RhNi₃Al₄(110) surface (P4/mmm, no. 123), d_slab = 8.2 Å / HSEsol / average DOS within approximately ±0.2 eV of the Fermi level 0.339 states/eV per atom
Cu₅Al₂Si(100) surface (I4/mmm, no. 139), d_slab = 9.4 Å / TASK (remark: doubtful) / average DOS within approximately ±0.2 eV of the Fermi level 0.344 states/eV per atom
Hf₂IrSi₂(100) surface (Immm, no. 71), d_slab = 3.8 Å / TM / average DOS within approximately ±0.2 eV of the Fermi level 0.920 states/eV per atom
Hf₃PdNi₂Al₃(101̄0) surface (P6̄2m, no. 189), d_slab = 18.0 Å / HSE12 / average DOS within approximately ±0.2 eV of the Fermi level 0.303 states/eV per atom
ScAgZn2 (F-43m), (110) surface, 9.0 Å film / HSE03 / average DOS within approximately ±0.2 eV of the Fermi level 0.383 states/eV per atom
V₂Co₂Au(100) surface (P4/mbm, no. 127), d_slab = 6.8 Å / PBEsol (remark: doubtful: the cells may be in different spin or electronic states, so their differences needn't come from the stated change) / average DOS within approximately ±0.2 eV of the Fermi level 1.182 states/eV per atom
HfTa₅Mo₄(110) surface (P4/mmm, no. 123), d_slab = 9.1 Å / HSE06 / average DOS within approximately ±0.2 eV of the Fermi level 0.594 states/eV per atom
Cr₄Al, (110)-cut slab, ~9 Å thick ({310} of the parent cubic lattice) / LDA / average DOS within approximately ±0.2 eV of the Fermi level 0.737 states/eV per atom
Hf₃SiN(110) surface (Cmcm, no. 63), d_slab = 12.9 Å / r2SCAN / average DOS within approximately ±0.2 eV of the Fermi level 0.564 states/eV per atom
Y6As5Bi (C2/m), (010) surface, 12.4 Å film / HSE06 / average DOS within approximately ±0.2 eV of the Fermi level 0.051 states/eV per atom
PdNiIn₂(110) surface (Fm3̄m, no. 225), d_slab = 4.5 Å / LDA / average DOS within approximately ±0.2 eV of the Fermi level 0.728 states/eV per atom
V₂TiO₅(001) surface (Cmcm, no. 63), d_slab = 9.7 Å / PBEsol / average DOS within approximately ±0.2 eV of the Fermi level 0.712 states/eV per atom / spin polarization P close to the Fermi level 99.37 %
dizirconium carbide(112̄0) surface (R3̄m, no. 166), d_slab = 8.3 Å / HSE06 / average DOS within approximately ±0.2 eV of the Fermi level 0.568 states/eV per atom
RuSnSe, (010)-cut slab, ≈9-Å-thick layer, indices in the ordered crystal's lattice basis / PBEsol / average DOS within approximately ±0.2 eV of the Fermi level 0.637 states/eV per atom
InSn₂Te₃ (P3̄m1, no. 164) / LDA / average DOS within approximately ±0.2 eV of the Fermi level 0.430 states/eV per atom
2H-tantalum disulfide (P6₃/mmc, no. 194), isolated sheet, layer number N = 1 / r2SCAN+D3(BJ) (remark: doubtful: the average over energy may be far from the value at the Fermi level itself, and can even change the other way) / average DOS within approximately ±0.2 eV of the Fermi level 0.759 states/eV per atom
ScZr₂Fe, (001)-cut slab, about 8 Å thick, orientation given in the ordered crystal's axes, with manganese in place of the outermost iron / r2SCAN / average DOS within approximately ±0.2 eV of the Fermi level 1.232 states/eV per atom
HfAlC₂(110) surface (P4/mmm, no. 123), d_slab = 9.0 Å / r2SCAN+SOC (remark: doubtful) / average DOS within approximately ±0.2 eV of the Fermi level 0.548 states/eV per atom
Ti3Cu2 (I4/mmm), (101) surface, 12.0 Å film / r2SCAN / average DOS within approximately ±0.2 eV of the Fermi level 1.066 states/eV per atom
Ag2Cu3 (I4/mmm), (101) surface, 8.2 Å film / vdW-DF-cx / average DOS within approximately ±0.2 eV of the Fermi level 0.341 states/eV per atom
CrRh2 (P63/mmc), (0001) surface, 19.1 Å film / r2SCAN+rVV10 / average DOS within approximately ±0.2 eV of the Fermi level 0.728 states/eV per atom
SrMgAg₂Zn₂ (P3̄m1, no. 164) / PBEsol / average DOS within approximately ±0.2 eV of the Fermi level 0.409 states/eV per atom
Hf₅CN₄(110) surface (I4/mmm, no. 139), d_slab = 9.0 Å / r2SCAN+SOC / average DOS within approximately ±0.2 eV of the Fermi level 0.242 states/eV per atom
SrMg₂InGe(100) surface (I4mm, no. 107), d_slab = 9.1 Å / MVS (remark: doubtful) / average DOS within approximately ±0.2 eV of the Fermi level 0.292 states/eV per atom
IrPt, (001)-cut slab, thickness ≈ 8 Å, Co substituted for the outermost Ir / LDA / average DOS within approximately ±0.2 eV of the Fermi level 1.822 states/eV per atom / spin polarization P close to the Fermi level -29.93 % / largest local magnetic moment (spin contribution) 1.743 Bohr magnetons
Ni₂In₂Bi(112̄0) surface (P3m1, no. 156), d_slab = 8.8 Å / MS-PBEl / average DOS within approximately ±0.2 eV of the Fermi level 0.486 states/eV per atom
ZrNiCuSi₂(100) surface (I4̄m2, no. 119), d_slab = 3.7 Å / LDA / average DOS within approximately ±0.2 eV of the Fermi level 0.549 states/eV per atom
FeCo₃Pd₃(010) surface (Imm2, no. 44), d_slab = 3.5 Å / HSE06 / average DOS within approximately ±0.2 eV of the Fermi level 0.296 states/eV per atom / spin polarization P close to the Fermi level -10.43 % / largest local magnetic moment (spin contribution) 3.378 Bohr magnetons
platinum monoboride(112̄0) surface (P3̄m1, no. 164), d_slab = 4.6 Å / MGGAC / average DOS within approximately ±0.2 eV of the Fermi level 0.287 states/eV per atom
Ta₂Nb₅ (I4/mmm, no. 139) / r2SCAN / average DOS within approximately ±0.2 eV of the Fermi level 1.447 states/eV per atom
NiCuIn4 (P4/mmm), (101) surface, 7.1 Å film / r2SCAN / average DOS within approximately ±0.2 eV of the Fermi level 0.497 states/eV per atom
HfCoSi2 (Cmcm), (001) surface, 7.8 Å film / LDA / average DOS within approximately ±0.2 eV of the Fermi level 0.539 states/eV per atom